DFT results

BaIrPdIn2 [P4/nmm] was studied in r²SCAN, where its total DOS at the Fermi energy calculated with SOC equals 0.59 per eV per atom. Ba2Sr4Bi3O2 [I4/mmm] was studied in r2SCAN+rVV10, where its total DOS at the Fermi energy calculated with SOC equals 0.34 per eV per atom. Zr5Ir6Zn [Immm] was studied in r²SCAN, where its total DOS at the Fermi energy calculated with SOC equals 0.57 per eV per atom and its cohesive energy per atom with spin-orbit coupling (SOC) equals 6.46 eV atom⁻¹. YPdAuZn [R3m] was studied in r²SCAN, where its total DOS at the Fermi energy calculated with SOC equals 0.48 per eV per atom. Within r²SCAN, IrPtGa2 [P4/mmm] is found to have a total DOS at the Fermi energy calculated with SOC of 0.26 per eV per atom. Zr2Pt3Si4 [Cmce] was studied in r²SCAN, where its total DOS at the Fermi energy calculated with SOC equals 0.33 per eV per atom and its cohesive energy per atom with spin-orbit coupling (SOC) equals 5.91 eV atom⁻¹. Ca2NiRh4Sb3 [P-4m2] was studied in r²SCAN, where its total DOS at the Fermi energy calculated with SOC equals 0.61 per eV per atom. CoPt2Te6 [C2/m] was studied in r2SCAN+rVV10, where its total DOS at the Fermi energy calculated with SOC equals 0.22 per eV per atom.